Computed values

Formula  Space group  Functional  V/N [A^3/atom]
InGaSb2  P3m1  PET-OMat-S (machine-learned potential)  33.4